Computed values

With optB88-vdW, we obtain for HfMoZrSnSe8 [P-1] (remark: doubtful: it includes the strain energy of another functional's geometry) an energy of mixing ΔE_mix (reference states: HfMoSn2Se8 and HfMoZr2Se8, both in space group C2/m) of 6.606 meV per atom. With DFT (LDA), we obtain for hexagonal Pd3Pt [P-6m2, hexagonal] an average DOS within approximately ±0.4 eV of the Fermi level of 1.661 states/eV per atom. With rVV10, we obtain for a neutral W vacancy in MnWN2 [P63/mmc] (32-atom cell) (remark: doubtful) a net spin magnetization integrated over the cell of 17.49 μB. Calculations on the (10-10) surface of FePt2 [P-62m] (12.7 Å film) with EAM (force field) yield a surface energy γ of 2.4 J/m^2. Calculations on Ir5InGa4 [P4/mmm] with SevenNet-0 (machine-learned potential) yield a c44 of 25.15 GPa, a Poisson's ratio (Voigt–Reuss–Hill average) of 0.448, a polycrystalline longitudinal sound velocity of 3.869 km/s, a S-wave velocity of the polycrystalline material of 1.189 km/s and a Debye temperature derived from elastic moduli of 163.4 K. Calculations on a (100)-oriented tetragonal Ru2ErSi2 surface [I4/mmm, tetragonal] (4.1-Å-thick slab) with DFT-PBEsol yield an average DOS within approximately ±0.2 eV of the Fermi level of 1.889 states/eV per atom, a spin polarization ratio near the Fermi energy of -57.86 % and a maximum local spin moment of 2.485 μB. With optB88-vdW, we obtain for the neutral V_Fe defect in trigonal Fe2SrBa3O9 [P-3m1, trigonal] (45-atom supercell, elemental reference states) (remark: not the ground state; doubtful: it includes the strain energy of another functional's geometry) an E_form of 8.5 eV. With DFT-HSE06, we obtain for the neutral V_Sr defect in rhombohedral SrKBr3 [R-3, rhombohedral] (supercell size: 30 atoms) a calculated widest band gap in the vicinity of the Fermi level of 3.152 eV and a calculated energy separation between the highest filled and lowest empty states of 3.152 eV. With DFT-PBEsol, we obtain for the neutral H_i defect in tetragonal Mo2NbVO10 [P4mm, tetragonal] (28-atom supercell, elemental reference states) an E_form of 1.5 eV. Calculations on tetragonal Cr2V5Ta [I4/mmm, tetragonal] with DFT-PBEsol yield a crystallographic density D_x of 8.573 g/cm³, a nearest-neighbor distance averaged over all atoms of 2.538 Å, a cell parameter a of 4.163 Å, a unit-cell parameter c of 12.06 Å, an average distance between V and its 8 nearest neighbours of 2.584 Å and an average distance between Ta and its 8 nearest neighbours of 2.633 Å. With DFT (LDA), we obtain for the Cd_Sn defect (next to 3 Au and 1 Sb) in orthorhombic Sn2Au2Sb [Cmc21, orthorhombic] (on 1 of 12 sublattice sites) (remark: doubtful: it includes the strain energy of another functional's geometry) a ΔE_sub of 0.1 eV. With HISS, we obtain for a neutral Pt-on-Ru antisite (6-fold site) in La8Ru3Pt2 [P-1] (26-atom cell) an average DOS within approximately ±0.4 eV of the Fermi level of 0.562 states/eV per atom. Calculations on the Os_Ru defect in cubic RuMgBa2O6 [Fm-3m, cubic] (on 1 of 4 sublattice sites) with DFT (LDA) (remark: not the ground state; doubtful: it includes the strain energy of another functional's geometry) yield a ΔE_sub of -1.2 eV. With MACE-MPA-0 (machine-learned potential), we obtain for Zn substituting for B in AgBC4N4 [P-43m] (1 in 4) a ΔE_sub of 2.2 eV. Calculations on a (010)-oriented monoclinic ordered Cd0.25Zn0.75S0.75Te0.25 surface [Cm, monoclinic] (7.9-Å-thick slab) with DFT-HSE06 yield a calculated minimum vertical band gap of 2.914 eV. Calculations on orthorhombic GaIn2La6Ge [F222, orthorhombic] with DFT (LDA) (remark: doubtful: the cell and its end members may not have kept one structure) yield an energy of mixing ΔE_mix (reference states: La3InGa and La3InGe, both in space group Fmmm) of -2.458 meV per atom.